Q: What does r2SCAN give for LiCaVO4 [Cmcm]?
A: The rms displacement along one axis at 0 K (Li) is 0.092 Å, the rms displacement along one axis at 0 K (Ca) is 0.048 Å, the rms displacement along one axis at 0 K (V) is 0.039 Å and the rms displacement along one axis at 0 K (O) is 0.061 Å.